Crystal & Space group & Case & Functional & Remark & Segregation energy (on the site nearest the fault plane, negative if bound) [eV] \\
\hline
NiAl & Pm-3m & Ga on Al's site at the antiphase boundary on (112), with a shift of 1/2[11-1] & r2SCAN meta-GGA & not checked against measurements & -0.130 \\